Calculated properties

compound	symmetry	case	functional	remark	result
CH3 adsorbed on Ru/Si-terminated CsCl-type RuSi(110) precovered with 2.1 tmm per nm²	-	0.97 nm² cell, tmm: trimethylenemethane	RPBE//rev-vdW-DF2	the same calculation in rev-vdW-DF2 missed its lab check on clean surfaces	adsorption energy (negative if bound) -1.34 eV; change in adsorption energy from the clean surface (positive if weaker) 0.00 eV
initially bare 4H-SiC(11-20) after adsorption of 11.2 HF per nm²	-	1.07 nm² cell	r2SCAN+rVV10	a rebuilt layer, which a real surface needn't reach; from a provisional projection	mean F-Si ICOHP (added F bonded to 1 Si) -8.73 eV; mean F-Si bond order ICOBI (added F bonded to 1 Si) 0.66
GaAs	-	O-B pair (O_As–B_Ga), charge -1, Cs symmetry, local vibrational mode: the 3rd highest of 4	RPBE at r2SCAN's lattice	-	harmonic wavenumber (64-site cell, one k-point) 430 cm-1
a-InGaZnO (In:Ga:Zn = 1:4:1)	-	In atom (with a share of the trapped electrons; neighbours O at 2.08, 2.12, 2.18, 2.54 and 2.60 Å; nearest metal Ga at 3.01 Å; 1.94 Å from the defect) at an O vacancy (charge 0; the missing O was bonded to 1 In and 2 Ga; nearest metals Ga at 1.3 Å, In at 1.9 Å, Ga at 2.0 Å, Zn at 3.3 Å and Ga at 3.4 Å)	DFT-r2SCAN	a learned potential made the glass	gain of s electrons in the atom's sphere (relative to the same atom without the defect) 0.05
polar orthorhombic (Pca21) HfO2 with Ce on 12.5% of the cation sites	-	clamped to the polar phase's (111) plane at +2% biaxial strain, in its own lowest orientation, one quasi-random Hf28Ce4O64 cell	HSE06 on r2SCAN+rVV10 geometries	not checked against measurements	calculated band gap (counting any defect levels) 3.75 eV
the reaction AlH3(N(CH3)3)* → AlH3* + N(CH3)3* on Al-terminated γ-TiAl(110) precovered with 7.3 Br per nm²	-	1.37 nm² cell	RPBE//rev-vdW-DF2	the layer has a lower arrangement that the search missed; the barrier may be too high, as the path starts above the reactants' lowest state; the saddle has no imaginary mode on a rigid slab; the surface itself rearranges; counts from the reactant's rearranged layer; the top may be too high, as its layer is in a higher form than the reactant's; may include a further rebuilding of the surface	energy of the transition state less that on the clean surface, both relative to the gas 0.47 eV
antiparallel bilayer of GaSe-type AlS on GaS in AbbA BaaB stacking	-	sites lettered from the bottom, anions in capitals, strained to a common lattice	rev-vdW-DF2	not checked against measurements	interlayer spacing between the facing atomic planes 3.173 Å; electrostatic potential step (vacuum above minus below) 17.1 mV; interlayer shear mode of rigid layers 17.8 cm-1; interlayer breathing mode of rigid layers 36.6 cm-1
ordered Hf0.5Zr0.5O2	#7	Sc-C pair (Sc_Hf–C_O), polar orthorhombic phase, Hf and Zr in alternate (001) planes, charge +1, on the O site with 2 Hf at 2.04 to 2.13 Å and 1 Zr at 2.17 Å, atom: O with 1 C at 1.44 Å, 1 Sc at 2.14 Å and 2 Zr at 2.15 to 2.49 Å, 1.4 Å from the defect	r2SCAN ΔSCF	such values missed their lab check; the ground state's spin is unsure	core-level O 1s binding-energy shift (relative to the same site in the perfect crystal) 1.73 eV; core-level O 1s binding-energy shift (relative to the mean over O's sites in the perfect crystal) 1.51 eV; initial-state part of the O 1s shift (relative to the same site in the perfect crystal) 1.58 eV; final-state (screening) part of the O 1s shift (relative to the same site in the perfect crystal) 0.15 eV